α-quartz SiO2 (space group P3221), interstitial K, charge 0, spin 1/2, about C1 symmetry, nucleus: K with 7 O at 2.40 to 2.76 Å, part of the defect, 2.93 Å from the atom with the most spin; r2SCAN on HSE06 geometries (remark: this charge is never the stable one; the isotropic part lacks core polarization); isotropic hyperfine constant a_iso of potassium-39: 3.27 MHz; b for ³⁹K (A∥ = a + 2b): 0.11 MHz